First-principles data

When Mn2NbZr (110) (P4/mmm, tetragonal) (8.7 Å thick film) is calculated with DFT-LDA (remark: doubtful: it includes the strain energy of another functional's geometry), the surface energy is 2.77 J/m².

When PbGe2Br6 (C2/m, monoclinic) is calculated with HSE06 hybrid DFT (remark: doubtful: it includes the strain energy of another functional's geometry), the formation energy is -0.74 eV per atom.

When ScHfAs (Pmm2, orthorhombic) is calculated with MS-B86bl, the calculated band gap is 0.00 eV.

When Ge2Si5C (I-4) is calculated with r2SCAN meta-GGA, the volume is 17.6 Å³ per atom.